Simulation summary

crystal; case; method; remark; C_Q (e²qQ/h) of ¹⁷O [MHz]; η_Q
amorphous phase of InGaZnO4 (3 K/ps quench); "O atom (bonded to 1 In and 2 Ga; 3.53 Å from the defect) at interstitial H (charge +1; as a hydroxyl; nearest metals Zn at 2.4 Å, In at 2.6 Å, In at 2.7 Å, Zn at 2.9 Å and Zn at 3.0 Å)"; DFT-r2SCAN; "such values missed their lab check; a learned potential made the glass"; 4.32; 0.32